DFT results

Task: estimate the PBE0 result for C2H6Se6 [P21/c] (at 2 GPa) (remark: doubtful).
Answer: calculated smallest direct gap 1.151 eV

Q: What does DFT-LDA give for Ga2ZnS2TeSe [No. 1] (+1.6% uniaxial strain along [001])?
A: The calculated smallest direct gap is 1.343 eV.

Task: estimate the optB88-vdW result for W3MoSe6Te2 [Pmm2] (+6.75% shear strain between [010] and [001]).
Answer: calculated smallest direct gap 0.842 eV

Q: What does r2SCAN meta-GGA give for ZnAl2O4 spinel [Fd-3m]?
A: The calculated smallest direct gap is 4.739 eV.

Q: What does rSCAN give for wurtzite CdS [No. 186] (+2% biaxial strain in the (10-10) plane, other dimensions held)?
A: The calculated smallest direct gap is 1.346 eV.
When unstrained CdS (wurtzite, P63mc) is measured, the band gap is 2.41 eV (300 K).

Q: What does SCAN0 give for H2ZnF4 [No. 12]?
A: The calculated smallest direct gap is 8.134 eV.

Task: estimate the r2SCAN meta-GGA result for InAl4NAs4 [Imm2] (on the lattice of GaAl4NAs4).
Answer: calculated smallest direct gap 0.808 eV

Q: What does DFT (PBEsol) give for AlLuO3 [No. 160] (on the lattice of BiAlO3)?
A: The calculated smallest direct gap is 4.180 eV.

Q: What does HSE06 hybrid DFT give for Zn2Cd3MgS6 [No. 156]?
A: The calculated smallest direct gap is 2.511 eV and the hole mass (harmonic mean over directions) is 0.578 m_e.

Task: estimate the evGW@r²SCAN result for LiScHf2O6 [R3] (on the lattice of LiScPb2O6).
Answer: calculated smallest direct gap 7.762 eV

Task: estimate the r2SCAN meta-GGA result for Ca2Sc3GaB4O14 [R3].
Answer: calculated smallest direct gap 5.115 eV

Q: What does HSE06 hybrid DFT give for SnBePSb [No. 9] (on the lattice of BeSnPAs)?
A: The calculated smallest direct gap is 0.579 eV.